## bare Mo(110) slab, one impact of a neutral 25 eV Kr atom, incident along the normal, on a line that passes 0.87 Å from Mo at the top and 0.84 Å from Mo 2.1 Å below the top, slab at 0 K
r2SCAN molecular dynamics results
remark: one trajectory, not a mean
greatest depth of the Kr (below the host's highest atom, negative above it): -0.99 Å
closest approach of the projectile to any Mo atom: 1.76 Å
greatest recoil energy of any of the slab's Mo atoms: 11.57 eV

## Si(100)-(2×1):F with one F per dimer Si atom, one impact of a neutral 25 eV Kr atom, incident along the normal, aimed at a point 0.1 Å from the highest Si atom, on a line that passes 0.59 Å from F 1.5 Å above the top and 0.10 Å from Si at the top, slab at 0 K
r2SCAN molecular dynamics results
remark: one trajectory, not a mean
greatest depth of the Kr (below the host's highest atom, negative above it): -0.06 Å
closest approach of the projectile to any F atom: 1.80 Å
closest approach of the projectile to any Si atom: 2.23 Å
greatest recoil energy of any of the slab's Si atoms: 4.36 eV
greatest recoil energy of any of the slab's F atoms: 10.74 eV